DFT results

crystal  space group  method  remark  formation energy [eV per atom]
ZnHg5Se2Te4  P3m1  PBEsol  -  -0.19
Bi2Ga2Fr2O  C2/m  PBEsol  -  -0.64
ZrHfGe2O8  I-4  BEEF-vdW  -  -2.60
PdRu7  Im-3m  LDA  doubtful: it includes the strain energy of another functional's geometry  0.68